DFT results

At the r2SCAN meta-GGA level, MgNbIrCu (No. 216) shows a modulus of rigidity (G) of 46.3 GPa, a Young's modulus E of 128 GPa, a Poisson's ratio ν of 0.38, a density ρ of 10.2 g/cm³, a bulk modulus −V(∂P/∂V) of 176 GPa and a universal anisotropy index A^U of 2.5.

At the r2SCAN+rVV10 level, HgInZrI6 (No. 149) shows a net magnetization of 0.00 μB/atom.

At the r2SCAN meta-GGA level, InSn4S5 (No. 87) shows a nearest-neighbour bond length d(Sn–S) of 2.80 Å and a nearest-neighbour bond length d(In–S) of 2.83 Å.

At the r2SCAN meta-GGA level, Sc2CoAl3 (No. 194) shows a Vzz(Sc) of 0.51 ×10²¹ V/m², an EFG asymmetry (Sc) of 0.00, a Sc quadrupolar coupling constant CQ (absolute value) of 2.74 MHz, a Sc NQR frequency ν_NQR (highest line) of 0.587 MHz, a Vzz(Co) of 0.83 ×10²¹ V/m² and an EFG asymmetry (Co) of 0.00.

At the r2SCAN+rVV10 level, Ca2InBr5 (No. 63) shows a V/N of 33.0 Å³/atom.

At the r2SCAN meta-GGA level, LaPd4Se2 (No. 136) shows a Se 4p orbital occupancy per atom of 4.3 and an occupied Se 4p band center relative to the Fermi level of -4.85 eV.

According to r2SCAN+rVV10, Cs4Ru2OCl10 (Pbca) has a mean Bader charge on cesium atoms of 0.87 e, a mean Bader charge on ruthenium atoms of 1.50 e, a mean Bader charge on oxygen atoms of -0.72 e and a mean Bader charge on chlorine atoms of -0.58 e.

According to r2SCAN meta-GGA, Tb(OH)2Cl (P21/m) has a modulus of rigidity (G) of 26.3 GPa, a Young's modulus E of 67.4 GPa, a Poisson's ratio ν of 0.28, a density ρ of 5.30 g/cm³, a bulk modulus −V(∂P/∂V) of 39.8 GPa and a universal anisotropy index A^U of 6.5.

At the r2SCAN meta-GGA level, GdZnTl (No. 194) shows a log-log slope of magnetic moment versus volume of -0.03 and a bulk modulus −V(∂P/∂V) of 65.6 GPa.

At the r2SCAN meta-GGA level, NaLiMgCl4 (Imma) shows an electron effective mass along [010] of 0.42 m0, an electron effective mass along [100] of 0.43 m0 and an electron effective mass along c of 0.45 m0.

At the r2SCAN meta-GGA level, GdPaRh2 (No. 11) shows a N(EF) with SOC of 0.66 per eV per atom.

At the r2SCAN meta-GGA level, Ag2RuO4 (No. 12) shows an E_form of -0.60 eV per atom.

At the r2SCAN meta-GGA level, Lu2Ta2O7Cl2 (C2/m) shows a Lu 5d orbital occupancy per atom of 1.2, a DOS-weighted average of E − E_VBM over occupied Lu 5d states of -2.55 eV, a Lu 4f orbital occupancy per atom of 14, a DOS-weighted average of E − E_VBM over occupied Lu 4f states of -2.35 eV, a Ta 5d orbital occupancy per atom of 2.3 and a DOS-weighted average of E − E_VBM over occupied Ta 5d states of -4.02 eV.

According to r2SCAN meta-GGA, Rb2LiAuH4 (No. 70) has a nearest-neighbour bond length d(Au–H) of 1.78 Å, a nearest-neighbour bond length d(Li–H) of 1.92 Å and a nearest-neighbour bond length d(Rb–H) of 3.14 Å.

At the HSE06 hybrid DFT level, Cs2InTiCl6 (No. 71) shows a theoretical Eg of 2.49 eV.

According to r2SCAN+rVV10, SrOsCl6 (R-3m) has an ab-plane hole mass of 10 m0 and a hole effective mass along the c axis of 4.9 m0.

At the r2SCAN meta-GGA level, MoRu6Ga5 (No. 71) shows a Mo 4d contribution to N(EF) in states per eV per Mo atom of 0.17, a Ru 4d contribution to N(EF) in states per eV per Ru atom of 0.48, a Ga 4s contribution to N(EF) in states per eV per Ga atom of 0.008 and a Ga 4p contribution to N(EF) in states per eV per Ga atom of 0.069.

At the r2SCAN meta-GGA level, Cs2TlGa3F12 (No. 166) shows a V/N of 16.5 Å³/atom.

According to r2SCAN meta-GGA, cubic KY3F10 has a Pugh ratio (K/G) of 2.04, a longitudinal wave velocity of 6.03 km/s, a shear sound velocity of 3.28 km/s, a Debye velocity of 3.66 km/s, a Debye temperature θD of 455 K and a lower limit of lattice thermal conductivity of 1.2 W/mK.

According to r2SCAN meta-GGA, MgNbIrZn (No. 216) has a bandgap (r2SCAN, SOC not included) of 0.18 eV.

According to r2SCAN+rVV10, AlOBr (Pca21) has an electron effective mass m* of 0.42 m0.

At the r2SCAN+U shifted to the HSE06 gap level, La2ZnMnO6 (No. 14) shows a photon energy at which the direct absorption coefficient reaches 1 μm⁻¹ of 3.59 eV, a theoretical blueshift of the absorption onset from the bandgap of 0.12 eV, a photon energy at which the direct absorption coefficient reaches 10 μm⁻¹ of 3.88 eV, a direct optical absorption coefficient α at λ = 589 nm of 0.00 per μm and a limiting efficiency of a 0.5-micrometre-thick solar cell based on the direct absorption spectrum of 0.9 %.

According to r2SCAN+rVV10, Ba2MgUS6 (No. 14) has a V/N of 25.2 Å³/atom.

According to r2SCAN+rVV10, AgAuSn2Te4 (P2/m) has a reflectance dip wavelength of 610 nm and a R_min at the reflectivity dip of 51 %.

At the r2SCAN meta-GGA level, HfIrPdGa (No. 216) shows a Drude plasma frequency of 5.00 eV, a Fermi velocity vF (rms) of 5.60 ×10⁵ m/s and a λ × ρ0 of 11.7 ×10⁻¹⁶ Ω m².

At the r2SCAN meta-GGA level, NdTa3O9 (No. 11) shows a stiffness coefficient c11 of 261 GPa, a stiffness coefficient c12 of 57.9 GPa, a stiffness coefficient c13 of 123 GPa, a stiffness coefficient c22 of 382 GPa, a stiffness coefficient c23 of 36.6 GPa and a stiffness coefficient c33 of 246 GPa.

At the HSE06 hybrid DFT level, Mg2InWO6 (P1) shows a theoretical Eg of 1.34 eV.

At the r2SCAN+U level, Sr2YNpO6 (No. 14) shows an E_form of -3.48 eV per atom.

According to r2SCAN meta-GGA, GaNbF6 (P312) has a mean Bader charge on gallium atoms of 0.97 e, a mean Bader charge on niobium atoms of 3.16 e and a mean Bader charge on fluorine atoms of -0.69 e.

According to r2SCAN meta-GGA, NiHg (No. 221) (remark: metallic, and in good metals electrons carry most of the heat) has a Pugh ratio (K/G) of 5.31, a longitudinal wave velocity of 3.52 km/s, a shear sound velocity of 1.37 km/s, a Debye velocity of 1.55 km/s, a Debye temperature θD of 187 K and a lower limit of lattice thermal conductivity of 0.57 W/mK.

According to r2SCAN meta-GGA, W2Mo3Si3 (No. 72) has a stiffness coefficient c11 of 477 GPa, a stiffness coefficient c12 of 193 GPa, a stiffness coefficient c13 of 162 GPa, a stiffness coefficient c22 of 481 GPa, a stiffness coefficient c23 of 166 GPa and a stiffness coefficient c33 of 434 GPa.

At the r2SCAN meta-GGA level, LaRhH4 (Immm) shows a mean Bader charge on lanthanum atoms of 1.89 e, a mean Bader charge on rhodium atoms of -0.30 e and a mean Bader charge on hydrogen atoms of -0.40 e.